Computed values

formula & symmetry & case & method & remark & defect formation energy [eV] \\
\hline
Mg5P8 (magnesium phosphide) & C2/m & neutral phosphorus vacancy (site 3 of 3), 26-atom cell, P-rich growth conditions & PBEsol & - & 1.42 \\
ordered Rb0.5Li0.5Br & Immm & neutral lithium self-interstitial, 40 atoms per supercell, pure elements as reference & r²SCAN+D4 & doubtful & 1.46 \\